SiO2-CaO-P2O5 glass (molar ratio 64.9:30.4:4.7)
functional: DFT (r2SCAN)
remark: a learned potential made the glass
dielectric constant κ (static): 6.45

Ta2O5-Nb2O5-ZrO2 glass (molar ratio 56.1:30.8:13.1)
functional: DFT (r2SCAN)
remark: a learned potential made the glass
dielectric constant κ (static): 19.3

SnO2-In2O3-WO3 glass (molar ratio 64.2:25.8:10.1)
functional: DFT (r2SCAN)
remark: a learned potential made the glass
dielectric constant κ (static): 15.7

Ta2O5-Al2O3 glass (molar ratio 53:47)
functional: DFT (r2SCAN)
remark: a learned potential made the glass
dielectric constant κ (static): 12.5

ZrO1.77N0.15 glass
functional: DFT (r2SCAN)
remark: a learned potential made the glass
dielectric constant κ (static): 25.7

Si0.34B0.07N0.09H0.5 glass (1.886 g/cm3)
functional: DFT (r2SCAN)
remark: a learned potential made the glass
dielectric constant κ (static): 7.84

amorphous Hf56Al44 oxide
functional: DFT (r2SCAN)
remark: a learned potential made the glass
dielectric constant κ (static): 15.4

HfO2-Sc2O3 glass (molar ratio 71.8:28.2)
functional: DFT (r2SCAN)
remark: a learned potential made the glass
dielectric constant κ (static): 18.9

HfO2-SiO2 glass (31 mol% SiO2, balance HfO2)
functional: DFT (r2SCAN)
remark: a learned potential made the glass
dielectric constant κ (static): 13.2

Hf0.57Al0.26La0.17O1.11N0.45 glass
functional: DFT (r2SCAN)
remark: a learned potential made the glass
dielectric constant κ (static): 19.7

SiO2-Al2O3-GeO2 glass (molar ratio 64.4:13:22.6)
functional: DFT (r2SCAN)
remark: a learned potential made the glass
dielectric constant κ (static): 4.98

amorphous Si71P15Zr14 oxide
functional: DFT (r2SCAN)
remark: a learned potential made the glass
dielectric constant κ (static): 5.19

SnO2-ZrO2 glass (27 mol% ZrO2, balance SnO2)
functional: DFT (r2SCAN)
remark: a learned potential made the glass
dielectric constant κ (static): 14.6

S40Te31Ge29 glass
functional: DFT (r2SCAN)
remark: a learned potential made the glass
dielectric constant κ (static): 10.9

Se53Si37Ge10 glass
functional: DFT (r2SCAN)
remark: a learned potential made the glass
dielectric constant κ (static): 8.50

In2O3-doped SnO2 glass (21.2 mol% In2O3)
functional: DFT (r2SCAN)
remark: a learned potential made the glass
dielectric constant κ (static): 15.7

SiO2-ZrO2-Al2O3-TiO2 glass (molar ratio 53.1:27.1:13:6.8)
functional: DFT (r2SCAN)
remark: a learned potential made the glass
dielectric constant κ (static): 8.34

Si0.63Al0.37O1.13N0.46 glass
functional: DFT (r2SCAN)
remark: a learned potential made the glass
dielectric constant κ (static): 6.69

Se60Ge23As17 glass
functional: DFT (r2SCAN)
remark: a learned potential made the glass
dielectric constant κ (static): 9.11

SnO2-Al2O3-SiO2-In2O3 glass (molar ratio 60:11.2:22.4:6.5)
functional: DFT (r2SCAN)
remark: a learned potential made the glass
dielectric constant κ (static): 11.8

Ta2O5-Al2O3 glass (molar ratio 70:30)
functional: DFT (r2SCAN)
remark: a learned potential made the glass
dielectric constant κ (static): 13.2

SiO2-Al2O3 glass (molar ratio 85.1:14.9)
functional: DFT (r2SCAN)
remark: a learned potential made the glass
dielectric constant κ (static): 4.47

SiO2-doped TiO2 glass (19 mol% SiO2)
functional: DFT (r2SCAN)
remark: a learned potential made the glass
dielectric constant κ (static): 20.6

B0.5Si0.5O1.23N0.35 glass
functional: DFT (r2SCAN)
remark: a learned potential made the glass
dielectric constant κ (static): 4.22